Computed values

r2SCAN predicts that PrAu₂Si₂ (I4/mmm) has an average QTAIM charge of Pr of 1.62 e, an average QTAIM charge of Au of -0.88 e and an average QTAIM charge of Si of 0.07 e.
r2SCAN predicts that Ag2P3O9 (P63/mcm) has an average QTAIM charge of Ag of 1.00 e, an average QTAIM charge of P of 3.86 e and an average QTAIM charge of O of -1.51 e.
r2SCAN+rVV10 gives NbWTe₄ (Cm) an average QTAIM charge of Nb of 1.13 e, an average QTAIM charge of W of 0.57 e and an average QTAIM charge of Te of -0.42 e.
r2SCAN gives MgIr₃Si₇ (R3̄c) an average QTAIM charge of Mg of 1.69 e, an average QTAIM charge of Ir of -2.05 e and an average QTAIM charge of Si of 0.64 e.
r2SCAN predicts that ZnSb2O(PO4)2 (P212121) has an average QTAIM charge of Zn of 1.46 e, an average QTAIM charge of Sb of 2.07 e, an average QTAIM charge of P of 3.87 e and an average QTAIM charge of O of -1.48 e.
r2SCAN gives LaC₂AtO₆ (C2/c) an average QTAIM charge of La of 2.35 e, an average QTAIM charge of C of 2.38 e, an average QTAIM charge of At of 0.64 e and an average QTAIM charge of O of -1.29 e.
r2SCAN gives Na₂Pt(SeO₃)₂ (C2/m) an average QTAIM charge of Na of 0.89 e, an average QTAIM charge of Pt of 0.93 e, an average QTAIM charge of Se of 2.00 e and an average QTAIM charge of O of -1.12 e.
r2SCAN+rVV10 predicts that Bi₃InS₆ (R3m) has an average QTAIM charge of Bi of 1.32 e, an average QTAIM charge of In of 1.40 e and an average QTAIM charge of S of -0.89 e.